Ru(0001), with a quarter layer of O in hcp hollows (2×2), C atom (bonded to 2 H and 2 C; one of 2 alike) of intact adsorbed tricarbonyl(1,3-cyclohexadiene)ruthenium, coverage 0.99 per nm²; r²SCAN ΔSCF on r²SCAN+rVV10 geometries (remark: its lab check passed, but had no case like this); core-level C 1s binding energy (from the Fermi level, calibrated to one measured line) 284.67 eV
W(110) with 8.0×10¹⁴ F/cm² on its terrace, etch step *WF5 + *F → WF6(g) (the W is an adatom, and takes F from the terrace), 1.13 nm² slab cell; transition-state theory on rev-vdW-DF2//r²SCAN+rVV10 (remark: not checked against measurements; a higher saddle may lie on the way; the products lie above the transition state); log10 of the rate constant of crossing the barrier in s⁻¹ (25 °C) -13.8; log10 of the rate constant of crossing the barrier in s⁻¹ (250 °C) -2.6; log10 of the rate constant of crossing the barrier in s⁻¹ (600 °C) 3.4
Pt(111) (clean surface), reaction Ru(tmm)(CO)3 → Ru(tmm)(CO)2* + CO* (Ru(tmm)(CO)3 = tricarbonyl(trimethylenemethane)ruthenium) at a full inhibitor layer of (dimethylamino)trimethylsilane (bound by SiMe3(NMe2) → SiC5H14N* + ½ H2; 1.8 per nm²), in-plane cell area 1.67 nm²; r²SCAN+rVV10 (remark: not checked against measurements; the inhibitors move aside, over an unknown barrier; the top may be a constrained point on the way into the layer); transition-state energy (relative to the separated reactants) 0.26 eV; shift of the transition-state energy by the inhibitor (inhibited less uninhibited surface, each at its best site) 3.96 eV
gas-phase reaction Zr(SiMe3)Cl3 → ZrCl3 + SiMe3; a collision-limit estimate on ωB97M(2)//PBE0-D3(BJ) (remark: not checked against measurements); log10 of an upper bound on the high-pressure rate constant in s⁻¹ (200 °C) -6.6; log10 of an upper bound on the high-pressure rate constant in s⁻¹ (300 °C) -2.1; log10 of an upper bound on the high-pressure rate constant in s⁻¹ (400 °C) 1.1
Si-H scission by HF (aq., Si(GeH3)2(OH)-H cluster for SiGe), explicit solvation by 3 further H2O, 1 mol dm⁻³ etchant, by an associative mechanism; ωB97M-V/C-PCM//B3LYP-D4 (remark: this method missed its lab check); Gibbs energy barrier at 25 °C (largest rise from the reactants or any minimum reached first) 74.6 kJ/mol; log10 of the Eyring rate per bond in s⁻¹ (25 °C, 1 mol/L of etchant) -0.3
α-quartz germania (P3121), Ga substitutional on Ge, each chemical potential set to the energy per atom of the pure element; rev-vdW-DF2 with HSE06 band edges (remark: not checked against measurements); formation energy with Fermi level in mid gap 1.03 eV; most stable charge with Fermi level in mid gap -1 e
amorphous Si3N4 with surface densities of 4.3 NH2 and 4.3 NH per nm², tricarbonyl(2,3-dimethylbutadiene)ruthenium adsorbed on a full inhibitor layer of butanal (bound by butanal → C4H8O*; 0.9 per nm²), in-plane cell area 1.16 nm²; ωB97M-V//r²SCAN+rVV10 (remark: not checked against measurements; one patch of a glass that a learned potential made; the slab has a lower form); molecular adsorption energy (negative if bound) -0.86 eV
the aqueous conversion of [Ag(C3H4N2)(OH)] (linear, singlet, ligand bound by 1 ring N, protonated at ring N) to [Ag(C3H3N2)(H2O)] (linear, singlet, ligand bound by 1 ring N), balanced by liquid water; ligand, in any protonation state: pyrazole; ωB97M-V/SMD//B3LYP-D4 with 12 explicit outer waters and a learned potential's vibrations (remark: not checked against measurements; unsure by about 10 kJ/mol); standard Gibbs energy change at 25 °C 22.0 kJ/mol
amorphous GeSe2, reaction Se-Se + HF → Se-F + H-Se of one molecule with one Se-Se bond, at one 2.31 Å bond picked as typical, with the attacked Se bonded to 1 Se and 1 Ge, and the leaving Se to 1 Se and 1 Ge at an angle of 100° to the bond; r²SCAN on r²SCAN+rVV10 geometries (remark: the same calculation in r2SCAN+rVV10 missed its lab check on reaction energies; a learned potential made the glass; the attacked bond doesn't fully break); reaction energy (from the free gas and the empty glass, negative if favourable) 1.84 eV
PdLi2 (P6/mmm); r2SCAN (remark: not checked against measurements; the lattice has imaginary phonons at 295 K in one or more functionals); ballistic conductance per area (across the (0001) plane) 0.829 ×10¹⁵ S/m²; ballistic conductance per area (across the (10-10) plane) 0.414 ×10¹⁵ S/m²; ballistic conductance per area (across the (11-20) plane) 0.400 ×10¹⁵ S/m²; ballistic conductance per area (across the (10-11) plane) 0.715 ×10¹⁵ S/m²; ballistic conductance per area (mean over all planes) 0.588 ×10¹⁵ S/m²
activated complex in the gas-phase reaction between C6H5NH2 and SiH(OSiH3)3 yielding H2 and Si(OSiH3)3(NHC6H5), singlet path; second reactant: a molecular model of a hydride; surface modeled: silica; ωB97X-D3(BJ); Si-N distance (forming bond) 1.86 Å; Si-N Mayer bond order (forming bond) 0.78
surface-hydroxylated m-HfO2(-111) (2.3 OH_t and 2.3 OH_br per nm²), surface Hf atom (bonded to 6 O, and to Cl of the adsorbate; 1.6 Å below the adsorbate-free surface's top heavy atom) beside intact adsorbed SiMe3Cl, coverage 0.76 × 10¹⁴ cm⁻²; r²SCAN+rVV10 (remark: at best metastable, as a reacted form is lower); shortest bond length Hf-O 2.03 Å; longest bond length Hf-O 2.24 Å; bond length Hf-Cl (to the adsorbate) 2.85 Å
zinc-blende GaAs (F-43m), vacancy of Ga next to interstitial H, charge 0, spin 1, about Cs symmetry, nucleus: As with 4 Ga at 2.45 to 2.47 Å, 4.04 Å from the atom with the most spin, mean of 2 alike; DD-PBE0 on HSE06 geometries (remark: the ground state is unsure; the isotropic part lacks core polarization); isotropic ⁷⁵As hyperfine coupling a 4.55 MHz; axial ⁷⁵As hyperfine coupling b (A∥ = a + 2b) 8.24 MHz
pre-reaction complex for the gas-phase abstraction reaction Al(CH3)3 + OH → Al(CH2)(CH3)2 + H2O, spin-1/2 state; PBE0-D3(BJ)//ωB97X-D3(BJ) (remark: not checked against measurements); enthalpy at 298 K relative to the separated reactants -217.1 kJ/mol
sinoite (disilicon dinitride oxide), B substitutional on Si, charge 0, spin 1/2, about C1 symmetry, nucleus: O with 2 Si at 1.62 to 1.64 Å, 2.77 Å from the atom with the most spin; r²SCAN on HSE06 geometries (remark: in a test radical the isotropic part was over 25% off the all-electron value); isotropic ¹⁷O hyperfine coupling a -4.14 MHz; axial ¹⁷O hyperfine coupling b (A∥ = a + 2b) -4.46 MHz
In-Ga-Zn oxide (amorphous, 1:1:2 metal atomic ratio), O atom (bonded to 2 In and 2 Zn; 3.82 Å from the defect) at interstitial H (charge -1; as a hydroxyl; nearest metals Zn at 2.5 Å, Zn at 2.5 Å, Zn at 2.6 Å, Ga at 2.7 Å and In at 2.8 Å); LAK on r²SCAN geometries (remark: such values missed their lab check; a learned potential made the glass; metals trap two of the electrons, and in HSE06 such forms are almost never as stable as charge +1; includes a lasting rearrangement of the glass); quadrupole coupling C_Q of ¹⁷O -2.00 MHz
SrTiO3 perovskite (1 Mg_Ti + 1 O vacancy per 4 f.u.), configuration: lowest-energy found, stress: none, space group: Pm; r²SCAN+rVV10 (remark: not checked against measurements); mean bond length of Sr 2.709 Å; shortest bond of Sr 2.459 Å; effective coordination number of Sr 9.9; largest displacement of Sr from its ideal site 0.18 Å; mean bond length of Ti 1.926 Å; shortest bond of Ti 1.750 Å
reduced-density amorphous InGaZnO4 (ρ = 5.24 g cm⁻³), Zn atom (bonded to 4 O; to 5 O without the defect; 2.33 Å from the defect) at an O vacancy holding one H (charge -1; as H on metal; the missing O was bonded to 2 In and 2 Zn; nearest metals Zn at 2.1 Å, In at 2.2 Å, In at 2.3 Å, Zn at 2.3 Å and Ga at 3.4 Å); LAK on r²SCAN geometries (remark: such values missed their lab check; a learned potential made the glass; it may ionize in a larger cell; metals trap two of the electrons, and in HSE06 such forms are almost never as stable as charge +1); quadrupole coupling C_Q of ⁶⁷Zn -28.6 MHz
cyclo-[CH2CH2CH2CHCH] on Si-terminated NbSi2(10-12); r²SCAN+rVV10//rev-vdW-DF2 (remark: the same calculation in rev-vdW-DF2 missed its lab check on binding energies); harmonic free energy of adsorption at 10 Pa (200 °C) 0.08 eV; harmonic free energy of adsorption at 10 Pa (300 °C) 0.36 eV; harmonic free energy of adsorption at 10 Pa (400 °C) 0.63 eV
4H-silicon carbide (P63mc), Au substitutional on Si, 4H, Si(h) site, neutral charge state, 3 unpaired electrons, defect concentration 1×10²⁰ cm⁻³, directionally averaged; HSE06 (partly with r²SCAN force constants) + T-matrix and Boltzmann transport (remark: the same calculation in r2SCAN missed its lab check; leaves out scattering by the defect's spin or reorientation; from a small supercell, whose images affect the defect strongly); lattice thermal conductivity at 300 K (with only the defect's mass change) 142 W/(m K); lattice thermal conductivity at 300 K (with only the defect's force-constant change) 277 W/(m K)
the gas-phase dissociation Zn(NEtMe) → Zn + NEtMe; PBE0-D3(BJ)//ωB97X-D3(BJ) (remark: not checked against measurements); bond dissociation energy at 0 K 0.38 eV
hydroxylated monoclinic ZrO2 (-111) surface with a bridging OH density of 4.5 nm⁻², reaction O-[C4H12NSi]* + Zr(NMe2)4 → O-Zr(NMe2)3* + [C4H12NSi]NMe2* (Zr(NMe2)4 = tetrakis(dimethylamido)zirconium) at a full inhibitor layer of bis(dimethylamino)dimethylsilane (bound by SiMe2(NMe2)2 + H* → SiC4H12N* + C2H7N; 2.3 per nm²), in-plane cell area 1.33 nm²; r²SCAN+rVV10 (remark: not checked against measurements; from a constrained structure, not a true saddle; the reference layer relaxed to a lower form); transition-state energy (relative to the separated reactants) 3.19 eV; activation barrier (from the adsorbed state) 3.82 eV
In-Ga-Zn oxide (amorphous, 1:3:2 metal atomic ratio), O atom (bonded to 1 In and 2 Ga; 3.90 Å from the defect) at interstitial H (charge -1; as a hydroxyl; nearest metals Ga at 2.4 Å, Zn at 2.5 Å, Zn at 2.5 Å, Zn at 2.7 Å and Ga at 2.7 Å); HSE06 on r²SCAN geometries (remark: such values missed their lab check; a learned potential made the glass; metals trap two of the electrons, and in HSE06 such forms are almost never as stable as charge +1; includes a lasting rearrangement of the glass); quadrupole coupling C_Q of ¹⁷O 6.08 MHz
a free-standing (010) film of 3 cation layers cut from θ (C2/m) Al2O3, indexed on a 11.8 × 2.9 × 5.6 Å cell, bare; r²SCAN+rVV10 (remark: not checked against measurements; the film left that phase as it relaxed, and what it became depends on the search); mean bond length of O bound to 2 cations (at the surface) 1.71 Å; mean Bader charge of O bound to 2 cations (at the surface) -1.63 e; mean bond length of O bound to 3 cations (at the surface) 1.85 Å; mean Bader charge of O bound to 3 cations (at the surface) -1.68 e